formula, system, functional, remark, result
the aqueous equilibrium [WO2(OH)(H2O)3]⁺ ⇌ [WO2(OH)2(H2O)2] + H⁺, -, r²SCAN-D4/SMD//B3LYP-D4 with no outer waters and a literature proton hydration energy, the same calculation in ωB97M-V/SMD missed its lab check; the method's mean absolute error on like measurements is 4.0 log units, −log₁₀ Ka (T = 25 °C) -6.0
formation of neutral [Y(HO2)2(OH)(H2O)3] plus H2O and H⁺ from the [Y(HO2)2(H2O)5]⁺ cation in water, "ligand, in any protonation state: peroxide", PBE0-D3(BJ)/SMD//B3LYP-D4 with 12 explicit outer waters, the same calculation in ωB97M-V/SMD missed its lab check; the method's mean absolute error on like measurements is 2.2 log units, −log₁₀ Ka (T = 25 °C) 5.5
aqueous equilibrium [ZnF3(H2O)2]⁻ ⇌ [ZnF3(OH)]²⁻ + H2O + H⁺, -, ωB97M-V/C-PCM//B3LYP-D4 with no outer waters and a literature proton hydration energy, the same calculation in ωB97M-V/SMD missed its lab check, −log₁₀ Ka (T = 25 °C) 11.4
formation of neutral [Co(C3H2O4)(H2O)4] plus H2O and H⁺ from the [Co(C3H3O4)(H2O)5]⁺ cation in water, "ligand, in any protonation state: malonate", ωB97M-V/SMD//B3LYP-D4 with 12 explicit outer waters, this method missed its lab check; the method's mean absolute error on like measurements is 1.6 log units, −log₁₀ Ka (T = 25 °C) 0.5; standard reaction Gibbs energy at 25 °C 3.1 kJ mol⁻¹
aqueous equilibrium [CeF4(H2O)4]⁻ ⇌ [CeF4(OH)(H2O)]²⁻ + 2 H2O + H⁺, -, ωB97M-V/SMD//B3LYP-D4 with 12 explicit outer waters, this method missed its lab check; the method's mean absolute error on like measurements is 1.6 log units, −log₁₀ Ka (T = 25 °C) 13.0; standard reaction Gibbs energy at 25 °C 74.2 kJ mol⁻¹
the aqueous equilibrium [CoF2(H2O)4] ⇌ [CoF2(OH)(H2O)]⁻ + 2 H2O + H⁺, -, r²SCAN-D4/SMD//B3LYP-D4 with no outer waters and a literature proton hydration energy, the same calculation in ωB97M-V/SMD missed its lab check; the method's mean absolute error on like measurements is 4.0 log units, −log₁₀ Ka (T = 25 °C) 9.8
the aqueous equilibrium [WO(C6H4O2)(OH)2(H2O)] ⇌ [WO2(C6H4O2)(OH)(H2O)]⁻ + H⁺, "ligand, in any protonation state: catecholate", r²SCAN-D4/SMD//B3LYP-D4 with 12 explicit outer waters, the same calculation in ωB97M-V/SMD missed its lab check; the method's mean absolute error on like measurements is 2.6 log units, −log₁₀ Ka (T = 25 °C) 0.3
"ionization of neutral In(OH)3(H2O)3 in water yielding the In(OH)4⁻ anion, H⁺ and 2 H2O", -, ωB97M-V/C-PCM//B3LYP-D4 with no outer waters and a literature proton hydration energy, the same calculation in ωB97M-V/SMD missed its lab check, −log₁₀ Ka (T = 25 °C) 6.5